Computed values

With LAK on r²SCAN geometries, we obtain for an In atom (bonded to 6 O; 3.92 Å from the defect) at interstitial H (charge -1; as H on metal; nearest metals In at 1.8 Å, Ga at 2.5 Å, Ga at 2.8 Å, Ga at 2.9 Å and Ga at 3.0 Å) in amorphous In-Ga oxide (In:Ga = 2:1) (remark: such values missed their lab check, which had only other elements; a learned potential made the glass; usually not the lowest form at this charge; includes a lasting rearrangement of the glass) a ¹¹⁵In NMR quadrupolar coupling parameter C_Q of -183 MHz.